formula; space group; theory; mean electron mass [electron masses]
Hg3PClI2; Pm; SCAN+rVV10; 0.15